Computed values

- ZrGeSiO6 (space group P2): PBEsol (remark: without LO-TO splitting) top optical phonon 1073 cm⁻¹
- TaGa3 (space group #139), +2% biaxial strain in the (001) plane, other dimensions held: PBEsol (remark: without LO-TO splitting) top optical phonon 204 cm⁻¹